trigonal CGe<sub>14</sub>Si (P3m1, #156) | TASK | DOS near E<sub>F</sub> (about ±0.4 eV): 0.043 states/eV per atom
CaSiS3 (Pm-3m) | WC | E<sub>form</sub>: -0.9 eV/atom
hexagonal titanium cobalt sulfide (Ti<sub>6</sub>CoS<sub>2</sub>) (P-62m, #189), +3.6% shear strain between [0001] and [1-100] | r2SCAN | average nearest-neighbor distance ⟨d<sub>NN</sub>⟩: 2.469 Å | shortest Co nearest-neighbour distance: 2.336 Å | maximum first-shell bond length around cobalt: 2.409 Å
rhombohedral Al<sub>2</sub>Ga<sub>2</sub>BP<sub>5</sub> (R3m, #160), R3m order with 0% unlike pairs | BEEF-vdW (remark: doubtful: it includes the strain energy of another functional's geometry) | total energy with respect to the R3m configuration with 43% unlike-atom pairs: 0.806 meV/atom
rhombohedral potassium iridium selenide (KIrSe<sub>2</sub>) (R-3m, #166) | optB88-vdW | E<sub>form</sub>: -0.7 eV/atom
tetragonal Ni-Al compound Ni<sub>2</sub>Al<sub>3</sub> (I4/mmm, #139), -1.2% uniaxial strain along [100] | MEAM (force field) | mean atomic volume: 13 Å³/atom
BeCdSnO4 (I-4) | TM (remark: doubtful) | hole eff. mass (directional harmonic avg.): 2.007 mₑ
tetragonal LaMnNP (P4/nmm, #129) | LDA (remark: doubtful) | C<sub>44</sub>: 91.33 GPa | magnetocrystalline anisotropy energy (positive for an easy axis): 0.004 meV/atom | magnetocrystalline anisotropy energy density (positive for an easy axis): 0.042 MJ/m³ | μ<sub>orb</sub> of the most magnetic element: -0.001 μ_B | Poisson's ratio (Voigt–Reuss–Hill average): 0.283 | longitudinal acoustic velocity (polycrystalline average): 6.657 km/s
AgHBr2 (I4/mcm) | LDA | lowest optical phonon frequency at Γ (imaginary shown as negative): -34.36 1/cm
orthorhombic molybdenum tungsten telluride (MoW<sub>3</sub>Te<sub>8</sub>) (Imm2, #44), +2% biaxial strain in the (010) plane | PBE0 | computed band gap: 1.7 eV
GaIn4AsSb4 (R3m) | WC | DOS near E<sub>F</sub> (about ±0.2 eV): 0.073 states/eV per atom
trigonal Cs<sub>2</sub>PtTeO<sub>6</sub> (P-3m1, #164) | PET-OMAD-S (machine-learned potential) | mean atomic volume: 20 Å³/atom
orthorhombic Nb-Ga compound Nb<sub>2</sub>Ga<sub>3</sub> (Cmcm, #63) | OFR2 | DOS near E<sub>F</sub> (about ±0.2 eV): 0.471 states/eV per atom
tetragonal sodium aluminum hydride (Na<sub>2</sub>AlH<sub>5</sub>) (P4/mmm, #123) | r2SCAN | average electron effective mass: 0.45 mₑ
orthorhombic Pb<sub>2</sub>Cd<sub>2</sub>S<sub>3</sub>Te (Amm2, #38) | PET-MAD-S 1.6 (machine-learned potential) | E<sub>form</sub>: -0.6 eV/atom
hexagonal Ru-Pt compound Ru<sub>9</sub>Pt (P-6m2, #187), at 5 GPa | r2SCAN | volume strain ε<sub>V</sub>: -1.462 %
monoclinic FeOI (P2/c, #13) | rVV10 | highest spin moment of any atom: 3.426 μ_B
HfTiZr2O2 (P1), at 3 GPa | HSE03 | DOS near E<sub>F</sub> (about ±0.4 eV): 0.267 states/eV per atom
H3PS4 (Cm) | HSE06+D3 | computed smallest direct gap: 4.152 eV | hole eff. mass (directional harmonic avg.): 1.774 mₑ
rhombohedral potassium iridium sulfide (KIrS<sub>2</sub>) (R-3m, #166) | r2SCAN | average electron effective mass: 0.42 mₑ
tetragonal La-Y-In compound La<sub>3</sub>YIn<sub>4</sub> (P4/mmm, #123) | BLYP (remark: doubtful: it includes the strain energy of another functional's geometry) | E<sub>form</sub>: -0.4 eV/atom
rhombohedral CaAsS<sub>3</sub> (R-3, #148) | rev-vdW-DF2 | average electron effective mass: 0.83 mₑ
MgCdZn2S4 (R3m), -0.75% biaxial strain in the (0001) plane | r2SCAN | average electron effective mass: 0.21 mₑ
monoclinic LaY<sub>3</sub>Ge<sub>2</sub>Mo<sub>2</sub>O<sub>16</sub> (C2, #5), +3% biaxial strain in the (010) plane | TASK (remark: doubtful) | hole eff. mass (directional harmonic avg.): 5.387 mₑ
orthorhombic Ni-Pd-In compound NiPdIn<sub>2</sub> (Pmm2, #25), -0.5% biaxial strain in the (001) plane | GAM | DOS near E<sub>F</sub> (about ±0.4 eV): 0.435 states/eV per atom | ΔE vs. the undeformed cell: 0.684 meV/atom | mean biaxial stress (tension positive): -1.092 GPa
Pd2B (I4/mcm), on the lattice of Co2B | PBEsol+SOC | DOS near E<sub>F</sub> (about ±0.4 eV): 0.321 states/eV per atom
tetragonal Hf-Rh-Au compound Hf<sub>2</sub>RhAu<sub>3</sub> (P4mm, #99) | OFR2 | mean atomic volume: 17 Å³/atom
orthorhombic Zr-Nb compound ZrNb (Pmm2, #25), on the lattice of TaNb | HISS | computed band gap: 0.0 eV
tetragonal Cu-Au-Sn compound Cu<sub>2</sub>AuSn (P4/mmm, #123) | LDA (remark: doubtful: it includes the strain energy of another functional's geometry) | E<sub>form</sub>: 0.0 eV/atom
C6H10Cl4N4Sn (P-1), at 1 GPa | rVV10 | computed smallest direct gap: 1.586 eV
orthorhombic CsRbLi<sub>2</sub>Cd<sub>2</sub>Te<sub>4</sub> (C222, #21) | PBEsol | transverse acoustic velocity v<sub>T</sub> in polycrystalline form: 1.522 km/s | Debye temperature Θ<sub>D</sub> from the average sound velocity: 158.8 K
Hf2Nb3MoN6 (Amm2), -3% biaxial strain in the (001) plane, other dimensions held | HSE06 | computed band gap: 0.0 eV